Calculated properties

DFT (r2SCAN) predicts that the (10-10) surface plane of hexagonal Zn2Ag in P63/mmc (4.4 Å thin film) (remark: doubtful) has a N(E) within ~0.2 eV of EF of 0.334 states/eV per atom.

DFT-PBE predicts that the (11-20) surface plane of trigonal Cd2ZnSe2Te in P3m1 (6.6 Å thin film) has a surface energy per unit area of 0.28 J/m².

DFT-PBEsol gives a manganese atom occupying a cobalt lattice site in orthorhombic cobalt monoboride in Pnma (site fraction 1/16) a substitutional energy of 0.40 eV.

DFT-PBE predicts that a copper atom occupying a nickel lattice site in fluorite-type nickel disilicide (25% Cu doping) has a N(E) within ~0.4 eV of EF of 0.326 states/eV per atom.

DFT (r2SCAN) gives the (10-11) surface plane of hexagonal diamond tin (hydrogen-terminated film, 8.8 Å thick) an electron affinity χ of 3.88 eV.

DFT-PBEsol gives monoclinic ordered K0.5Li0.5TaO3 in C2 an average distance from Ta to its 6 nearest neighbors of 1.994 Å.

DFT (LDA) predicts that the neutral silicon vacancy (next to 3 Ge and 1 Si) in orthorhombic ordered Si0.5Ge0.5 in Pmc21 (24-atom supercell) has a calculated energy gap between occupied and unoccupied states of 0.000 eV.

PBE+D3(BJ) predicts that a neutral niobium antisite on the tungsten site in hexagonal WNbSe4 in P-6m2 (24-atom supercell) has a mean outward relaxation of the nearest neighbours around the defect of 0.028 Å and a maximum host-atom displacement Δr_max of 0.029 Å.

WC gives the (001) surface plane of rocksalt indium nitride (7.0 Å thin film) a N(E) within ~0.2 eV of EF of 0.128 states/eV per atom.

DFT-PBE gives the (11-20) surface plane of trigonal ordered Mg0.5Zn0.5O in P3m1 (4.9 Å thin film) a surface energy per unit area of 1.14 J/m².

Experiment gives SnS2 (P-3m1) an electron affinity of 4.16 eV (single crystal, 300 K, slight surface contamination, possible band bending, XPS and IPES). optB86b-vdW gives a two-dimensional crystal of 2H-tin disulfide (2 layers thick) an electron affinity χ of 5.39 eV.

PBE+D3(BJ) predicts that an iodine atom occupying a tellurium lattice site in 1T-titanium ditelluride in P-3m1 (site fraction 1/18) has an a-axis length of 3.705 Å, a lattice parameter c of 6.406 Å, a ⟨d⟩ from the doped site to its 3 NNs of 2.797 Å and a volumetric strain based on volume per atom of 0.916 %.

HSE06@PBE predicts that the (11-20) surface plane of rhombohedral ordered Na0.5Li0.5Cl in R-3m (11.3 Å thin film) has an ionization potential (IP) of 7.46 eV.

PBE+D3(BJ) predicts that monoclinic HfSSe in C2/m has a volume per atom of 23.0 Å³ per atom.

In experiments on bulk CuTeBr (I41/amd), the optical gap is 1.4 eV (single crystal, 298 K, spectral reflectance). rev-vdW-DF2 predicts that a two-dimensional crystal of orthorhombic CuTeBr in Fddd (2 layers thick) has a calculated bandgap energy of 0.91 eV.

DFT (r2SCAN) predicts that trigonal ZrSSe in P-3m1 has a calculated lowest direct band-gap energy E_dir of 1.514 eV.